Computed values

Task: estimate the phonons alone in r2SCAN, at 300 K result for VMoP2 in P-6m2.
Answer: electron λ_mfp (300 K, r2SCAN) 6.5 nm

Task: estimate the DFT (r2SCAN) result for MnAgAs in P4/nmm.
Answer: atomic volume 19.2 Å³/atom

Q: What does DFT (r2SCAN) give for Sc2Zr4Ru3Pd3 in P-3m1?
A: The density is 8.44 g cm⁻³, the energy relative to the most stable decomposition products is 89 meV atom⁻¹, the E_coh per atom is 5.85 eV per atom and the DOS at the Fermi level is 0.65 per eV per atom.

Task: estimate the r2SCAN+rVV10 result for Na2CoAlO4 in P2/m.
Answer: formation energy per atom -2.23 eV per atom

Task: estimate the DFT (r2SCAN) result for AlB2C in R-3m.
Answer: atomic volume 8.8 Å³/atom

Task: estimate the r2SCAN+rVV10 result for KCu2Se2 in C2/m.
Answer: density 4.56 g cm⁻³, E_coh per atom 3.49 eV per atom and DOS at the Fermi level 0.407 per eV per atom

Q: What does DFT (r2SCAN) give for KGeSiH in P6_3mc?
A: The formation energy per atom is -0.18 eV per atom.

Task: estimate the DFT (r2SCAN) result for lanthanum calcium oxyborate in Cm.
Answer: magnetic moment per atom 0.00 Bohr magnetons per atom

Task: estimate the DFT (r2SCAN) result for InGa3Te4 in R3m.
Answer: average electron effective mass 0.24 mₑ

Task: estimate the r2SCAN, harmonic result for NaLi2Cl3 in Cmc2_1.
Answer: lowest Γ-point optical phonon frequency (r2SCAN, negative if imaginary) 64 cm^-1, highest optical phonon frequency at the Gamma point calculated with r2SCAN without LO/TO splitting 371 cm^-1, softest cell-doubling zone-boundary phonon in r2SCAN (imaginary frequencies given as negative) 23 cm^-1, phonon ω_min (r2SCAN, negative if imaginary, else 0) 0 cm^-1, upper limit of the r2SCAN phonon spectrum 425 cm^-1 and average phonon frequency ⟨ω⟩ calculated with r2SCAN 202 cm^-1

Q: What does DFT (r2SCAN) give for TlCdAsTe3 in P3m1?
A: The calculated minimum direct energy gap is 0.61 eV.

Q: What does DFT (r2SCAN) give for IrPd6Pt9P2 in C2/m?
A: The hyperbolic window width ΔE is 0.00 eV, the C*_ab is 4, the lightness L* is 85, the red–green coordinate a* is 0.00, the colour coordinate b* is 4 and the smallest principal plasma frequency ħω_p is 2.50 eV.

Task: estimate the hybrid DFT (HSE06) result for CsInBr2 in P4/mmm.
Answer: calculated minimum direct energy gap 2.55 eV

Task: estimate the DFT (r2SCAN) result for double perovskite Ca2LuSbO6.
Answer: high-frequency dielectric constant 3.76, frequency of the lowest Γ-point optical mode 93 cm^-1 and wavenumber of the highest vibrational mode at the Brillouin zone center with TO–LO splitting 732 cm^-1

Q: What does DFT (r2SCAN) give for Th7P8 in Fm-3m?
A: The magnetic moment per atom is 0.00 Bohr magnetons per atom.

Q: What does hybrid DFT (HSE06) give for cotunnite-type calcium fluoride?
A: The calculated minimum direct energy gap is 10.02 eV.
Experimentally, CaF2 (fluorite, Fm-3m) has a smallest direct gap of 11.7 eV (single crystal, Γ15-Γ1 interband transition, above exciton peak, reflection spectra).

Q: What does r2SCAN+rVV10 give for HgSn2 in I4/mmm?
A: The density is 9.20 g cm⁻³, the E_coh per atom is 2.41 eV per atom and the DOS at the Fermi level is 0.387 per eV per atom.

Q: What does DFT (r2SCAN) give for niobium pentoxide in I-4m2 (no spin)?
A: The calculated minimum direct energy gap is 2.39 eV.
In experiments on Nb2O5 (orthorhombic, Pbam), the band gap is 3.5 eV.

Task: estimate the r2SCAN+U result for Li2CoO3 in Cmc21.
Answer: largest atom-resolved magnetic moment 2.91 μ_B, magnetization 0.00 T and magnetic energy difference ΔE = E_other − E_FM (lowest-energy other order) -196 meV per magnetic atom

Task: estimate the DFT (r2SCAN) result for NaLa2Cu2Br2 in P-6m2.
Answer: formation energy per atom -1.05 eV per atom

Task: estimate the DFT (r2SCAN) result for Nb3As2Se5 in P4_2/mnm.
Answer: magnetic moment per atom 0.00 Bohr magnetons per atom

Task: estimate the vdW-DF-cx result for Tl3(OH)2Cl in C2/m.
Answer: density 7.76 g cm⁻³ and energy relative to the most stable decomposition products 32 meV atom⁻¹

Q: What does DFT (r2SCAN) give for Mg2Ir3Ge in Cmmm?
A: The calculated band gap is 0.00 eV.

Task: estimate the phonons alone in r2SCAN, at 300 K result for Nb2Be3B in P-6m2.
Answer: electron λ_mfp (300 K, r2SCAN) 8.7 nm